Simulation summary

compound	symmetry	case	theory	result	experiment
TiSiN₂O	Cc	-	PBEsol	shortest bond length from Si to its first coordination sphere 1.636 Å; first-shell Si bond distance (max.) 1.738 Å	-
RbYOSe	Pmm2	-	PBEsol	CBM effective mass 0.38 m0	-
ordered ScIn₀.₅Al₀.₅O₃	P6̄m2	-	MACE-MPA-0 (machine-learned potential)	frequency of the lowest Γ-point optical mode (negative values denote imaginary frequencies) -122.5 cm-1	-
CaTeO₄	Cmcm	-	PBEsol	transverse wave speed c_T in a polycrystalline solid 2.217 km s⁻¹; Debye characteristic temperature from elastic data 298.4 K	-
Be₃CdS₃Se	R3m	-	PBEsol	C13 42.64 GPa; C33 188.1 GPa; C44 32.11 GPa; ν (Hill average) 0.278; aggregate compressional wave velocity V_P 5.887 km s⁻¹; transverse wave speed c_T in a polycrystalline solid 3.267 km s⁻¹	-
Se	Pmma	biaxially strained by +1.5% in the (010) plane	PBEsol	unit-cell parameter a 8.006 Å; b 2.756 Å; lattice parameter c 4.099 Å; density 5.799 g/cc; mean nearest-neighbour distance 2.645 Å; shortest bond length from Se to its first coordination sphere 2.645 Å	unstrained Se (grey, P3121): density 4810 kg/m³
ordered GaP₀.₂₅As₀.₇₅	P3m1	at 3 GPa	PW91	orientationally averaged effective hole mass (harmonic average) 0.120 m0	-
TaNb₂W₃C₅	Cm	biaxially strained by +2% in the (010) plane	PBEsol	average volume per atom 11.7 Å³ per atom	-